Calculated properties

With r²SCAN, we obtain for an ordered alloy with Re on 1 of 16 W sites in W (Im-3m) (neutral W15Re cell of symmetry Pm-3m, in tension along [100], other stresses relaxed) a shortest W-W distance (among the unstrained crystal's neighbours, at the highest stress) of 2.8 Å, a longest W-W distance (among the unstrained crystal's neighbours, at the highest stress) of 3.59 Å, a shortest W-Re distance (among the unstrained crystal's neighbours, at the highest stress) of 2.79 Å and a longest W-Re distance (among the unstrained crystal's neighbours, at the highest stress) of 3.59 Å.